DFT results

According to r2SCAN ΔSCF, an O atom (of a hydroxyl; neighbours In at 2.15 Å (which has 5 O), In at 2.38 Å (4 O); H at 0.968 Å; 0.97 Å from the defect) at interstitial H (charge -1; as a hydroxyl; nearest metals In at 2.8 Å, In at 2.8 Å, In at 3.0 Å, In at 3.0 Å and In at 3.2 Å) in amorphous In-Ga oxide (In:Ga = 2:1) (remark: a learned potential made the glass; metals trap two of the electrons, and in HSE06 such forms are almost never as stable as charge +1; includes a lasting rearrangement of the glass; without the cell's charged background, about 0.2 eV higher per unit of positive charge) has an O 1s binding energy relative to the average for oxygen in the defect-free film of 0.54 eV.